Calculated properties

Task: estimate the DFT-HSE06 result for a neutral Fe vacancy defect in FeAsO4 (space group C2) (24 atoms/cell).
Answer: theoretical HOMO-LUMO energy gap ΔE_HL 2.487 eV, net magnetic moment of the simulation cell (spin only) 4 μ_B and largest local magnetic moment (spin contribution) 4.014 μ_B

Q: What does DFT-r2SCAN give for Re on the Hg site in metacinnabar (HgS) (1-in-16 replacement)?
A: The theoretical HOMO-LUMO energy gap ΔE_HL is 0.000 eV.

Q: What does DFT-HSE06 give for Cs6Tl3Ti3Br17Cl (space group I4mm)?
A: The theoretical HOMO-LUMO energy gap ΔE_HL is 2.534 eV and the largest local magnetic moment (spin contribution) is 0.904 μ_B.

Task: estimate the vdW-DF-C09 result for Hg substituting for In (site 3 of 3) in In3AlAs2Sb2 (space group Pm) (1 in 12).
Answer: theoretical HOMO-LUMO energy gap ΔE_HL 0.000 eV

Task: estimate the HSE06+D3(BJ) result for tsumoite (BiTe).
Answer: theoretical HOMO-LUMO energy gap ΔE_HL 0.000 eV

Task: estimate the DFT-HSE06 result for Fe on the Mn site in MnBi2S4 (space group I41/amd) (1-in-4 replacement).
Answer: theoretical HOMO-LUMO energy gap ΔE_HL 1.312 eV, net magnetic moment of the simulation cell (spin only) 1 μ_B and largest local magnetic moment (spin contribution) 4.320 μ_B

Q: What does DFT-HSE06 give for a neutral Sr vacancy defect in SrZnC2N4 (space group P21/m) (32 atoms/cell)?
A: The theoretical HOMO-LUMO energy gap ΔE_HL is 0.097 eV and the largest local magnetic moment (spin contribution) is 0.217 μ_B.

Task: estimate the DFT (LDA) result for a neutral Ge vacancy defect (site 1 of 2) in GeSi7 (space group R3m) (48 atoms/cell).
Answer: theoretical HOMO-LUMO energy gap ΔE_HL 0.000 eV

Q: What does LDA+U give for vanadium on the Mo site in CaMo2O4 (space group Imma) (1-in-8 replacement) (remark: doubtful: the moment doesn't fit the electron count, so bands are partly filled on this k-mesh)?
A: The theoretical HOMO-LUMO energy gap ΔE_HL is 0.000 eV.

Q: What does r2SCAN0 give for Sn on the Zn site in stannite Cu2ZnSiTe4 (space group I-42m) (1-in-4 replacement)?
A: The theoretical HOMO-LUMO energy gap ΔE_HL is 0.000 eV.

Q: What does DFT-r2SCAN give for a neutral Al antisite on the As site (site 4 of 4) in GaAl3As4 (space group P3m1) (32 atoms/cell)?
A: The theoretical HOMO-LUMO energy gap ΔE_HL is 0.000 eV.

Task: estimate the GW (G₀W₀@r2SCAN) result for Li3IrO4 (space group P-1).
Answer: theoretical HOMO-LUMO energy gap ΔE_HL 2.009 eV

Q: What does SCAN+rVV10 give for a neutral Ga interstitial in In6GaN7 (space group Imm2) (28-atom cell)?
A: The theoretical HOMO-LUMO energy gap ΔE_HL is 0.000 eV.

Q: What does DFT-PBEsol give for a neutral As-on-Zn antisite in ZnAs2 (space group I4122) (24-atom cell)?
A: The theoretical HOMO-LUMO energy gap ΔE_HL is 0.000 eV.

Task: estimate the DFT (LDA) result for Ti on the Cu site in chalcopyrite CuAlTe2 (1-in-8 replacement).
Answer: theoretical HOMO-LUMO energy gap ΔE_HL 0.000 eV

Q: What does DFT-r2SCAN give for La3NPSb (space group P21/m)?
A: The theoretical HOMO-LUMO energy gap ΔE_HL is 0.067 eV.

Q: What does DFT-HSE06 give for As on the Mg site in MgGeP2 (space group I-42d) (1-in-8 replacement)?
A: The theoretical HOMO-LUMO energy gap ΔE_HL is 0.000 eV.

Q: What does vdW-DF-cx give for a neutral O vacancy defect (next to 2 Hf) in SrSnHf2O6 (space group R3) (30 atoms/cell)?
A: The theoretical HOMO-LUMO energy gap ΔE_HL is 1.076 eV.

Task: estimate the r2SCANh result for Si substituting for As (site 3 of 5) in In3Al3PAs5 (space group Pm) (1 in 10).
Answer: theoretical HOMO-LUMO energy gap ΔE_HL 0.000 eV

Q: What does OFR2 give for a neutral Pt antisite on the Ag site in Pt2AgS3 (space group P-3m1) (36 atoms/cell) (remark: doubtful: the moment doesn't fit the electron count, so bands are partly filled on this k-mesh)?
A: The theoretical HOMO-LUMO energy gap ΔE_HL is 0.000 eV.

Q: What does SOGGA give for Ga substituting for Cd (site 3 of 3) in Cd3Zn2S3Te2 (space group Cm) (1 in 9) (remark: doubtful: the moment doesn't fit the electron count, so bands are partly filled on this k-mesh)?
A: The theoretical HOMO-LUMO energy gap ΔE_HL is 0.000 eV.

Task: estimate the DFT-r2SCAN result for a neutral Sb vacancy (site 3 of 4) in KGaSb4 (space group Pnma) (48-atom cell).
Answer: theoretical HOMO-LUMO energy gap ΔE_HL 0.000 eV

Task: estimate the DFT-HSE06 result for a neutral Ge vacancy defect (next to 2 Ge and 2 Si) in Ge2Si3 (space group Imma) (50 atoms/cell).
Answer: theoretical HOMO-LUMO energy gap ΔE_HL 0.000 eV

Task: estimate the DFT-HSE06 result for Sn on the Ge site (site 3 of 7) in Ge7S3SeTe3 (space group P1) (1-in-14 replacement).
Answer: theoretical HOMO-LUMO energy gap ΔE_HL 0.166 eV